Simulation summary

Task: estimate the AM05 result for neutral V_Al (site 2 of 3) in Al3 Ti2 Zn3 (space group Pmmm) (supercell size: 32 atoms, reference: pure elements) (remark: doubtful: it includes the strain energy of another functional's geometry).
Answer: formation energy 2.34 eV

Q: What does HISS give for the (110) surface of LaPdIn4 (space group Cmcm) (13.2 Å film)?
A: The work function is 3.67 eV.

Task: estimate the r²SCAN+D3(BJ)+SOC result for As1 Bi1 Sr1 (0 0 1) (space group Cmcm) (8.7 Å slab) (remark: doubtful: the cells may differ in a second way, such as a distortion that only some of them made, so their differences needn't come from the stated change).
Answer: work function 3.38 eV

Task: estimate the PBEsol result for Ag_Pd (site 2 of 4) in Co3 Pd2 (space group P3m1) (with 25% silver).
Answer: density of states within about 0.4 eV of the Fermi level 0.953 states/eV per atom, spin polarisation near the Fermi level -61.52 %, net spin moment of the cell 11.17 μB and largest spin moment on one atom 1.942 μB

Task: estimate the PBEsol result for Au1 Ca1 N1 Sr1 (space group P21/m).
Answer: calculated gap between filled and empty levels 0.000 eV

Q: What does PBEsol give for LiSr2RuO6 (space group Fm-3m)?
A: The density of states within about 0.4 eV of the Fermi level is 0.470 states/eV per atom.

Task: estimate the r²SCAN result for neutral V_Y in H6 K1 Ru1 Y1 (space group F-43m) (72-atom supercell).
Answer: calculated widest gap near the Fermi level 1.455 eV and calculated gap between filled and empty levels 0.714 eV

Q: What does PBEsol give for Cu_Zn in Hg3 S2 Se2 Zn1 (space group Cmm2) (1 of 4 replaced)?
A: The substitution energy is 1.30 eV.